{"compound": "half-Heusler TiPtSn", "method": "r2SCAN", "enthalpy of formation [eV/atom]": -0.94}
{"compound": "rhombohedral Ir₃RhP₄S₄", "space_group": "R3", "method": "PBEsol", "enthalpy of formation [eV/atom]": -0.85}